First-principles data

When FrYbCdTe3 in Cmcm is calculated with r2SCAN+rVV10, the mean Bader charge on francium atoms is 0.79 e, the mean Bader charge on ytterbium atoms is 1.63 e, the mean Bader charge on cadmium atoms is 0.48 e and the mean Bader charge on tellurium atoms is -0.97 e.
We ran r2SCAN+rVV10 on La6AuTe2 in P-62m and found that its bulk elastic modulus is 48 GPa.